First-principles data

| crystal | space group | theory | result |
|---|---|---|---|
| Hf3Nb3Au2 | R32 | DFT (PBEsol) | density of electronic states g(E) within roughly 0.4 eV on either side of the Fermi level 0.703 states/eV per atom; Voigt–Reuss–Hill shear modulus 83.45 GPa; VRH Young's modulus 215.2 GPa; highest Gamma-point phonon wavenumber of the calculated cell 272.0 cm-1; formation energy referenced to the Pm-3n phases of Nb3Au and Hf3Au -47.77 meV per atom; Poisson's ratio (Voigt–Reuss–Hill average) 0.290 |
| Sc4P3Se | Pm-3m | DFT-LDA | wavenumber of the lowest-lying optical phonon at the Brillouin zone centre (negative if imaginary) 122.6 cm-1 |